Calculated properties

1. gaseous IrCl3Br, name: bromotrichloroiridium: binary-encounter-Bethe (BEB) theory on Hartree-Fock orbitals with an ωB97M-V threshold (remark: not checked against measurements; Hartree-Fock's electronic state may differ from DFT's; a ground state's spin is unsure) k_iz (Maxwellian, T_e = 2 eV) 2.4e-16 m³/s, k_iz (Maxwellian, T_e = 3 eV) 2.5e-15 m³/s, k_iz (Maxwellian, T_e = 5 eV) 1.9e-14 m³/s, k_iz (Maxwellian, T_e = 10 eV) 1.1e-13 m³/s
2. gaseous Ru(dmpd)2, name: bis(2,4-dimethylpentadienyl)ruthenium: binary-encounter-Bethe (BEB) theory on Hartree-Fock orbitals with an ωB97M-V threshold (remark: not checked against measurements; Hartree-Fock's electronic state may differ from DFT's) k_iz (Maxwellian, T_e = 2 eV) 1.8e-15 m³/s, k_iz (Maxwellian, T_e = 3 eV) 1.1e-14 m³/s, k_iz (Maxwellian, T_e = 5 eV) 5.9e-14 m³/s, k_iz (Maxwellian, T_e = 10 eV) 2.8e-13 m³/s
3. gaseous TiF4(NCMe), name: (acetonitrile)tetrafluorotitanium: binary-encounter-Bethe (BEB) theory on Hartree-Fock orbitals with an ωB97M-V threshold (remark: not checked against measurements; Hartree-Fock's electronic state may differ from DFT's) k_iz (Maxwellian, T_e = 2 eV) 3.5e-17 m³/s, k_iz (Maxwellian, T_e = 3 eV) 5.5e-16 m³/s, k_iz (Maxwellian, T_e = 5 eV) 6.2e-15 m³/s, k_iz (Maxwellian, T_e = 10 eV) 5e-14 m³/s
4. gaseous HfMeF, name: fluoro(methyl)hafnium: binary-encounter-Bethe (BEB) theory on Hartree-Fock orbitals with an ωB97M-V threshold (remark: not checked against measurements; Hartree-Fock's electronic state may differ from DFT's; the spin-orbit correction may lower a closed shell slightly too much) k_iz (Maxwellian, T_e = 2 eV) 1.2e-15 m³/s, k_iz (Maxwellian, T_e = 3 eV) 5.4e-15 m³/s, k_iz (Maxwellian, T_e = 5 eV) 2.2e-14 m³/s, k_iz (Maxwellian, T_e = 10 eV) 8.2e-14 m³/s
5. gaseous InMe2(dmae), name: (2-dimethylaminoethoxo)dimethylindium: binary-encounter-Bethe (BEB) theory on Hartree-Fock orbitals with an ωB97M-V threshold (remark: not checked against measurements) k_iz (Maxwellian, T_e = 2 eV) 6e-16 m³/s, k_iz (Maxwellian, T_e = 3 eV) 4.4e-15 m³/s, k_iz (Maxwellian, T_e = 5 eV) 2.8e-14 m³/s, k_iz (Maxwellian, T_e = 10 eV) 1.5e-13 m³/s
6. gaseous Ru(CO)4(PH3), name: tetracarbonyl(phosphine)ruthenium: binary-encounter-Bethe (BEB) theory on Hartree-Fock orbitals with an ωB97M-V threshold (remark: not checked against measurements; Hartree-Fock's electronic state may differ from DFT's) k_iz (Maxwellian, T_e = 2 eV) 6.6e-16 m³/s, k_iz (Maxwellian, T_e = 3 eV) 4.1e-15 m³/s, k_iz (Maxwellian, T_e = 5 eV) 2.3e-14 m³/s, k_iz (Maxwellian, T_e = 10 eV) 1.2e-13 m³/s
7. gaseous Hf(CH2Ph)Cl3, name: (benzyl)trichlorohafnium: binary-encounter-Bethe (BEB) theory on Hartree-Fock orbitals with an ωB97M-V threshold (remark: not checked against measurements; Hartree-Fock's electronic state may differ from DFT's) k_iz (Maxwellian, T_e = 2 eV) 6.6e-16 m³/s, k_iz (Maxwellian, T_e = 3 eV) 5.3e-15 m³/s, k_iz (Maxwellian, T_e = 5 eV) 3.5e-14 m³/s, k_iz (Maxwellian, T_e = 10 eV) 1.8e-13 m³/s
8. gaseous TaCl4(NC4H8), name: tetrachloro(pyrrolidino)tantalum: binary-encounter-Bethe (BEB) theory on Hartree-Fock orbitals with an ωB97M-V threshold (remark: not checked against measurements; Hartree-Fock's electronic state may differ from DFT's) k_iz (Maxwellian, T_e = 2 eV) 4.1e-16 m³/s, k_iz (Maxwellian, T_e = 3 eV) 4e-15 m³/s, k_iz (Maxwellian, T_e = 5 eV) 3e-14 m³/s, k_iz (Maxwellian, T_e = 10 eV) 1.7e-13 m³/s
9. gaseous TaCl4(OiPr), name: tetrachloro(isopropoxo)tantalum: binary-encounter-Bethe (BEB) theory on Hartree-Fock orbitals with an ωB97M-V threshold (remark: not checked against measurements; Hartree-Fock's electronic state may differ from DFT's) k_iz (Maxwellian, T_e = 2 eV) 2.8e-16 m³/s, k_iz (Maxwellian, T_e = 3 eV) 3.1e-15 m³/s, k_iz (Maxwellian, T_e = 5 eV) 2.5e-14 m³/s, k_iz (Maxwellian, T_e = 10 eV) 1.5e-13 m³/s
10. gaseous In(CF3)3, name: tris(trifluoromethyl)indium: binary-encounter-Bethe (BEB) theory on Hartree-Fock orbitals with an ωB97M-V threshold (remark: not checked against measurements) k_iz (Maxwellian, T_e = 2 eV) 7.7e-17 m³/s, k_iz (Maxwellian, T_e = 3 eV) 8e-16 m³/s, k_iz (Maxwellian, T_e = 5 eV) 7.2e-15 m³/s, k_iz (Maxwellian, T_e = 10 eV) 5.6e-14 m³/s
11. gaseous Mo(NtBu), name: (tert-butylimido)molybdenum: binary-encounter-Bethe (BEB) theory on Hartree-Fock orbitals with an ωB97M-V threshold (remark: not checked against measurements; Hartree-Fock's electronic state may differ from DFT's; a ground state's spin is unsure) k_iz (Maxwellian, T_e = 2 eV) 2.3e-15 m³/s, k_iz (Maxwellian, T_e = 3 eV) 9.3e-15 m³/s, k_iz (Maxwellian, T_e = 5 eV) 3.7e-14 m³/s, k_iz (Maxwellian, T_e = 10 eV) 1.4e-13 m³/s
12. gaseous GeBrI, name: bromoiodogermylene: binary-encounter-Bethe (BEB) theory on Hartree-Fock orbitals with an ωB97M-V threshold (remark: not checked against measurements) k_iz (Maxwellian, T_e = 2 eV) 6.4e-16 m³/s, k_iz (Maxwellian, T_e = 3 eV) 4.7e-15 m³/s, k_iz (Maxwellian, T_e = 5 eV) 2.7e-14 m³/s, k_iz (Maxwellian, T_e = 10 eV) 1.2e-13 m³/s
13. gaseous SbHMe2, name: hydridodimethylantimony: binary-encounter-Bethe (BEB) theory on Hartree-Fock orbitals with an ωB97M-V threshold (remark: not checked against measurements) k_iz (Maxwellian, T_e = 2 eV) 5.2e-16 m³/s, k_iz (Maxwellian, T_e = 3 eV) 3.5e-15 m³/s, k_iz (Maxwellian, T_e = 5 eV) 1.9e-14 m³/s, k_iz (Maxwellian, T_e = 10 eV) 8.9e-14 m³/s
14. gaseous SbCl2Br, name: bromodichloroantimony: binary-encounter-Bethe (BEB) theory on Hartree-Fock orbitals with an ωB97M-V threshold (remark: not checked against measurements) k_iz (Maxwellian, T_e = 2 eV) 3e-16 m³/s, k_iz (Maxwellian, T_e = 3 eV) 2.8e-15 m³/s, k_iz (Maxwellian, T_e = 5 eV) 2e-14 m³/s, k_iz (Maxwellian, T_e = 10 eV) 1e-13 m³/s
15. gaseous La(iPr-fmd)2, name: bis(N,N'-diisopropylformamidinato)lanthanum: binary-encounter-Bethe (BEB) theory on Hartree-Fock orbitals with an ωB97M-V threshold (remark: not checked against measurements; Hartree-Fock's electronic state may differ from DFT's) k_iz (Maxwellian, T_e = 2 eV) 9.8e-15 m³/s, k_iz (Maxwellian, T_e = 3 eV) 2.9e-14 m³/s, k_iz (Maxwellian, T_e = 5 eV) 9.9e-14 m³/s, k_iz (Maxwellian, T_e = 10 eV) 3.8e-13 m³/s
16. gaseous MoOF3, name: trifluorooxomolybdenum: binary-encounter-Bethe (BEB) theory on Hartree-Fock orbitals with an ωB97M-V threshold (remark: not checked against measurements; Hartree-Fock's electronic state may differ from DFT's) k_iz (Maxwellian, T_e = 2 eV) 4e-17 m³/s, k_iz (Maxwellian, T_e = 3 eV) 4.1e-16 m³/s, k_iz (Maxwellian, T_e = 5 eV) 3.8e-15 m³/s, k_iz (Maxwellian, T_e = 10 eV) 2.9e-14 m³/s
17. gaseous WFCl, name: chlorofluorotungsten: binary-encounter-Bethe (BEB) theory on Hartree-Fock orbitals with an ωB97M-V threshold (remark: not checked against measurements; its ionization threshold is unsure; Hartree-Fock's electronic state may differ from DFT's; a ground state's spin is unsure) k_iz (Maxwellian, T_e = 2 eV) 3e-16 m³/s, k_iz (Maxwellian, T_e = 3 eV) 2.1e-15 m³/s, k_iz (Maxwellian, T_e = 5 eV) 1.2e-14 m³/s, k_iz (Maxwellian, T_e = 10 eV) 6.1e-14 m³/s
18. gaseous BBrI2, name: bromodiiodoborane: binary-encounter-Bethe (BEB) theory on Hartree-Fock orbitals with an ωB97M-V threshold (remark: not checked against measurements) k_iz (Maxwellian, T_e = 2 eV) 6.4e-16 m³/s, k_iz (Maxwellian, T_e = 3 eV) 4.9e-15 m³/s, k_iz (Maxwellian, T_e = 5 eV) 2.9e-14 m³/s, k_iz (Maxwellian, T_e = 10 eV) 1.3e-13 m³/s
19. gaseous CoCp(CO), name: carbonyl(cyclopentadienyl)cobalt: binary-encounter-Bethe (BEB) theory on Hartree-Fock orbitals with an ωB97M-V threshold (remark: not checked against measurements; Hartree-Fock's electronic state may differ from DFT's) k_iz (Maxwellian, T_e = 2 eV) 6.3e-16 m³/s, k_iz (Maxwellian, T_e = 3 eV) 3.8e-15 m³/s, k_iz (Maxwellian, T_e = 5 eV) 2.1e-14 m³/s, k_iz (Maxwellian, T_e = 10 eV) 1e-13 m³/s
20. gaseous GaH2Cl, name: chlorodihydridogallium: binary-encounter-Bethe (BEB) theory on Hartree-Fock orbitals with an ωB97M-V threshold (remark: not checked against measurements) k_iz (Maxwellian, T_e = 2 eV) 1.3e-16 m³/s, k_iz (Maxwellian, T_e = 3 eV) 1.3e-15 m³/s, k_iz (Maxwellian, T_e = 5 eV) 9.4e-15 m³/s, k_iz (Maxwellian, T_e = 10 eV) 5e-14 m³/s
21. gaseous Nb(NtBu)H, name: (tert-butylimido)hydridoniobium: binary-encounter-Bethe (BEB) theory on Hartree-Fock orbitals with an ωB97M-V threshold (remark: not checked against measurements; Hartree-Fock's electronic state may differ from DFT's) k_iz (Maxwellian, T_e = 2 eV) 1.2e-15 m³/s, k_iz (Maxwellian, T_e = 3 eV) 6.4e-15 m³/s, k_iz (Maxwellian, T_e = 5 eV) 3.3e-14 m³/s, k_iz (Maxwellian, T_e = 10 eV) 1.5e-13 m³/s
22. gaseous W(NH2)2, name: diamidotungsten: binary-encounter-Bethe (BEB) theory on Hartree-Fock orbitals with an ωB97M-V threshold (remark: not checked against measurements; Hartree-Fock's electronic state may differ from DFT's; a ground state's spin is unsure) k_iz (Maxwellian, T_e = 2 eV) 7.4e-16 m³/s, k_iz (Maxwellian, T_e = 3 eV) 4.3e-15 m³/s, k_iz (Maxwellian, T_e = 5 eV) 2.2e-14 m³/s, k_iz (Maxwellian, T_e = 10 eV) 9.2e-14 m³/s
23. gaseous GeHMe2, name: hydridodimethylgermanium: binary-encounter-Bethe (BEB) theory on Hartree-Fock orbitals with an ωB97M-V threshold (remark: not checked against measurements) k_iz (Maxwellian, T_e = 2 eV) 5.4e-16 m³/s, k_iz (Maxwellian, T_e = 3 eV) 3.2e-15 m³/s, k_iz (Maxwellian, T_e = 5 eV) 1.7e-14 m³/s, k_iz (Maxwellian, T_e = 10 eV) 7.8e-14 m³/s
24. gaseous c-Si6H12, name: cyclohexasilane: binary-encounter-Bethe (BEB) theory on Hartree-Fock orbitals with an ωB97M-V threshold (remark: not checked against measurements) k_iz (Maxwellian, T_e = 2 eV) 7.5e-16 m³/s, k_iz (Maxwellian, T_e = 3 eV) 6.2e-15 m³/s, k_iz (Maxwellian, T_e = 5 eV) 4e-14 m³/s, k_iz (Maxwellian, T_e = 10 eV) 1.9e-13 m³/s
25. gaseous GeCl(OH)3, name: chlorotrihydroxygermane: binary-encounter-Bethe (BEB) theory on Hartree-Fock orbitals with an ωB97M-V threshold (remark: not checked against measurements) k_iz (Maxwellian, T_e = 2 eV) 9.9e-17 m³/s, k_iz (Maxwellian, T_e = 3 eV) 1.1e-15 m³/s, k_iz (Maxwellian, T_e = 5 eV) 9.5e-15 m³/s, k_iz (Maxwellian, T_e = 10 eV) 5.9e-14 m³/s
26. gaseous Cu(CO)2, name: dicarbonylcopper: binary-encounter-Bethe (BEB) theory on Hartree-Fock orbitals with an ωB97M-V threshold (remark: not checked against measurements; Hartree-Fock's electronic state may differ from DFT's) k_iz (Maxwellian, T_e = 2 eV) 9.4e-16 m³/s, k_iz (Maxwellian, T_e = 3 eV) 3.6e-15 m³/s, k_iz (Maxwellian, T_e = 5 eV) 1.4e-14 m³/s, k_iz (Maxwellian, T_e = 10 eV) 5.4e-14 m³/s
27. gaseous HfF3(NH2), name: amidotrifluorohafnium: binary-encounter-Bethe (BEB) theory on Hartree-Fock orbitals with an ωB97M-V threshold (remark: not checked against measurements; Hartree-Fock's electronic state may differ from DFT's) k_iz (Maxwellian, T_e = 2 eV) 7.7e-17 m³/s, k_iz (Maxwellian, T_e = 3 eV) 7.3e-16 m³/s, k_iz (Maxwellian, T_e = 5 eV) 6e-15 m³/s, k_iz (Maxwellian, T_e = 10 eV) 4e-14 m³/s
28. gaseous PtMe2, name: dimethylplatinum: binary-encounter-Bethe (BEB) theory on Hartree-Fock orbitals with an ωB97M-V threshold (remark: not checked against measurements; Hartree-Fock's electronic state may differ from DFT's) k_iz (Maxwellian, T_e = 2 eV) 5.1e-16 m³/s, k_iz (Maxwellian, T_e = 3 eV) 3.5e-15 m³/s, k_iz (Maxwellian, T_e = 5 eV) 2e-14 m³/s, k_iz (Maxwellian, T_e = 10 eV) 9.6e-14 m³/s
29. gaseous OsBr4, name: osmium tetrabromide: binary-encounter-Bethe (BEB) theory on Hartree-Fock orbitals with an ωB97M-V threshold (remark: not checked against measurements; Hartree-Fock's electronic state may differ from DFT's; a ground state's spin is unsure) k_iz (Maxwellian, T_e = 2 eV) 6.9e-16 m³/s, k_iz (Maxwellian, T_e = 3 eV) 5.2e-15 m³/s, k_iz (Maxwellian, T_e = 5 eV) 3.2e-14 m³/s, k_iz (Maxwellian, T_e = 10 eV) 1.5e-13 m³/s
30. gaseous Ru(CO)2(PF3), name: dicarbonyl(trifluorophosphine)ruthenium: binary-encounter-Bethe (BEB) theory on Hartree-Fock orbitals with an ωB97M-V threshold (remark: not checked against measurements; Hartree-Fock's electronic state may differ from DFT's) k_iz (Maxwellian, T_e = 2 eV) 5.3e-16 m³/s, k_iz (Maxwellian, T_e = 3 eV) 3.3e-15 m³/s, k_iz (Maxwellian, T_e = 5 eV) 1.8e-14 m³/s, k_iz (Maxwellian, T_e = 10 eV) 9.2e-14 m³/s
31. gaseous AlCl3(NCMe), name: (acetonitrile)trichloroaluminium: binary-encounter-Bethe (BEB) theory on Hartree-Fock orbitals with an ωB97M-V threshold (remark: not checked against measurements) k_iz (Maxwellian, T_e = 2 eV) 3.2e-16 m³/s, k_iz (Maxwellian, T_e = 3 eV) 3.1e-15 m³/s, k_iz (Maxwellian, T_e = 5 eV) 2.2e-14 m³/s, k_iz (Maxwellian, T_e = 10 eV) 1.2e-13 m³/s
32. gaseous OsMe, name: methylosmium: binary-encounter-Bethe (BEB) theory on Hartree-Fock orbitals with an ωB97M-V threshold (remark: not checked against measurements; Hartree-Fock's electronic state may differ from DFT's) k_iz (Maxwellian, T_e = 2 eV) 6.7e-16 m³/s, k_iz (Maxwellian, T_e = 3 eV) 3.9e-15 m³/s, k_iz (Maxwellian, T_e = 5 eV) 1.9e-14 m³/s, k_iz (Maxwellian, T_e = 10 eV) 8.1e-14 m³/s